Q: What does AM05 give for NiRhCaSi2 (I-4m2, #119)?
A: The volume per atom is 15.5 Å3/atom.

Task: estimate the PBEsol result for Zn3CdMg2Se6 (P3m1, #156).
Answer: softest optical mode frequency at q = 0 (negative if unstable) 22.98 cm⁻¹

Task: estimate the PET-OMat-S (machine-learned potential) result for Ti5Cr (P4/mmm).
Answer: GH 13.34 GPa, Hill-averaged Young's modulus 38.36 GPa, elastic stiffness constant C11 161.0 GPa, elastic stiffness constant C12 73.19 GPa, elastic stiffness constant C13 85.15 GPa and elastic stiffness constant C33 124.2 GPa

Q: What does PBEsol give for cubic AlNaCs2F6 (Fm-3m, #225) (under biaxial strain of -2% in the (001) plane)?
A: The elastic strain energy is 1.936 meV/atom and the mean in-plane normal stress in the tension-positive convention is -1.011 GPa.

Task: estimate the HSE06 result for MAX-phase AlTi2N (uniaxial strain ε = +2% along [1-100]).
Answer: softest optical mode frequency at q = 0 (negative if unstable) 110.2 cm⁻¹

Task: estimate the r2SCAN result for Zn2CdO3 (P3m1, #156).
Answer: softest optical mode frequency at q = 0 (negative if unstable) 46.86 cm⁻¹

Q: What does PBEsol give for SnInCu2Ba (I-4m2, #119)?
A: The softest optical mode frequency at q = 0 (negative if unstable) is 84.08 cm⁻¹, the phonon contribution to the basal-plane electrical resistivity at 300 K is 17.32 μΩ-cm, the c-axis electron-phonon resistivity at 300 K is 39.09 μΩ-cm, the λ is 0.467 and the mean free path le of conduction electrons at 300 K is 6.701 nm.

Task: estimate the PBEsol result for GaCuAuLa (R3m, #160).
Answer: elastic stiffness constant C13 70.36 GPa, elastic stiffness constant C33 96.59 GPa, elastic stiffness constant C44 25.06 GPa, free-carrier plasma energy averaged over all directions 4.372 eV, Drude ħω_p (ab-plane component) 4.967 eV and c-axis unscreened plasma energy 2.829 eV

Task: estimate the MS1 result for PtTa7 (I4/mmm, #139).
Answer: volume per atom 17.1 Å3/atom

Q: What does vdW-DF3-opt2 give for SnGePb (P3m1, #156)?
A: The mean density of states in a window of roughly ±0.4 eV centred on EF is 0.370 states/eV per atom.

Q: What does GFN1-xTB (tight binding) give for In2GaAl2P5 (I-4m2)?
A: The volume per atom is 23.4 Å3/atom.

Task: estimate the r2SCAN result for NaRb5O2Te (P4/mmm, #123).
Answer: electron band mass 0.43 m₀

Q: What does PBEsol give for LaC8 (P6/mmm, #191)?
A: The heat of formation is -0.11 eV atom⁻¹.

Task: estimate the PET-OMAD-S (machine-learned potential) result for SnPb3MgSe5 (R3m, #160).
Answer: volume per atom 26.4 Å3/atom

Q: What does r2SCAN give for Cd2Sn2AsBiSb2 (C2) (on the lattice of Zn2Sn2AsBiSb2)?
A: The average nearest-neighbor distance is 2.643 angstrom and the mean distance between the cadmium site and the 4 closest atoms is 2.727 angstrom.

Q: What does GW (G0W0@r2SCAN) give for SrCaBr4 (Cmmm)?
A: The calculated Eg^dir is 7.357 eV.

Q: What does MACE-MPA-0 (machine-learned potential) give for ordered Sn0.1Ge0.3Si0.6 (R3m, #160) (under biaxial strain of +2.4% in the (0001) plane)?
A: The volume per atom is 23.4 Å3/atom.

Q: What does rev-vdW-DF2 give for SnPdTe4 (C2/m, #12) (constrained to the PdSnSe4 lattice)?
A: The mean density of states in a window of roughly ±0.2 eV centred on EF is 0.483 states/eV per atom.

Q: What does r2SCAN give for Zn4Mg2S3Se3 (P2/m, #10) (remark: doubtful: the gap is so narrow that the bands may be inverted)?
A: The reciprocal of the direction-averaged inverse hole effective mass is 0.584 m₀.

Task: estimate the rVV10 result for MnCd2I5Cl (Cm, #8) (uniaxial strain ε = +3% along [100]).
Answer: softest optical mode frequency at q = 0 (negative if unstable) 30.95 cm⁻¹

Q: What does RS-DDH give for LaVO4 (lanthanum orthovanadate) (P4/nbm, #125) (under 3 GPa pressure)?
A: The calculated Eg^dir is 4.573 eV.

Task: estimate the PBEsol result for CdNiCoMn (F-43m, #216).
Answer: elastic stiffness constant C12 143.5 GPa, elastic stiffness constant C44 99.53 GPa, largest single-site spin moment (m_max) 3.132 μ_B, Voigt-Reuss-Hill Poisson ratio ν_VRH 0.340, polycrystalline P-wave velocity 5.058 km/s and S-wave velocity of the polycrystalline material 2.491 km/s

Task: estimate the HSE06 result for SrLa2AlO (P4/mmm).
Answer: calculated bandgap 0.00 eV

Q: What does PBEsol give for PdAg3 (I4/mmm) (remark: doubtful)?
A: The average Fermi velocity is 10.23 10⁵ m/s.

Q: What does PET-MAD-S 1.6 (machine-learned potential) give for Sn3Cd3Se2Te4 (C2/m, #12)?
A: The GH is 16.95 GPa, the Hill-averaged Young's modulus is 44.65 GPa, the Voigt-Reuss-Hill Poisson ratio ν_VRH is 0.317, the polycrystalline P-wave velocity is 3.099 km/s, the S-wave velocity of the polycrystalline material is 1.604 km/s and the elastic-constant Debye temperature TD is 174.8 K.

Experimentally, unstrained CeO2 (cubic, Fm-3m) has a density of 7.28 g/cm³ (theoretical density). Experimentally, unstrained CeO2 (fluorite, Fm-3m) has a = 5.41 Å (X-ray diffraction).
Q: What does r2SCAN give for cubic ceric oxide (under biaxial strain of +0.5% in the (111) plane)?
A: The lattice constant a is 5.443 angstrom, the mass density is 7.091 g cm⁻³, the average nearest-neighbor distance is 2.341 angstrom, the smallest first-neighbour distance of cerium is 2.341 angstrom, the maximum distance from Ce to its first-shell neighbors is 2.362 angstrom and the lattice strain Δd/d0 of the (111) planes is -0.575 %.

Q: What does HSE06 give for CaMoN2 (P63/mmc)?
A: The softest optical mode frequency at q = 0 (negative if unstable) is 119.0 cm⁻¹.

Q: What does HSE06 give for Co2N (dicobalt nitride) (Pnnm, #58) (under biaxial strain of +1.6% in the (001) plane)?
A: The calculated bandgap is 0.00 eV.

Task: estimate the LAK result for TiNbMo3 (R3m).
Answer: heat of formation -0.12 eV atom⁻¹

Task: estimate the PET-OMat-S (machine-learned potential) result for ordered Rb2Se0.5Te0.5 (R-3m, #166).
Answer: softest optical mode frequency at q = 0 (negative if unstable) 36.38 cm⁻¹

Q: What does PBEsol give for IrPtLaP2 (I-4m2, #119)?
A: The mean density of states in a window of roughly ±0.2 eV centred on EF is 0.665 states/eV per atom, the GH is 28.67 GPa, the Hill-averaged Young's modulus is 79.88 GPa, the elastic stiffness constant C11 is 232.7 GPa, the elastic stiffness constant C12 is 112.2 GPa and the elastic stiffness constant C13 is 89.01 GPa.

Q: What does HSEsol give for Sn3TeS3Se2 (P3m1, #156)?
A: The calculated bandgap is 0.00 eV.